Simulation summary

alpha-Ga2O3 [R-3c], substitutional magnesium impurity at the gallium site (Mg_Ga), charge state +1 | r2SCAN | Mg displacement from the ideal lattice site 0.22 Å